GGA-PBEsol predicts that Mn substituting for Sc at the coincidence interface of Al3Sc(111) with Ti(0001) (one solute atom per 0.87 nm², matched at 1:4 surface cells, rotated by 0°, Ti strained by -1.6% and -1.6%) (remark: not checked against measurements; an idealized interface, with no sites tried inside the Ti) has a lowest segregation energy, referenced to a substitutional site in bulk Al3Sc (negative values favour segregation) of -0.87 eV.